PBEsol gives trigonal ordered Cs₀.₅K₀.₅ZnP (P3̄m1) a directionally averaged hole effective mass (harmonic mean) of 0.189 m₀, a GH of 27.51 GPa, an E_Hill of 67.03 GPa, an elastic stiffness constant C11 of 111.2 GPa and an elastic stiffness constant C12 of 31.45 GPa.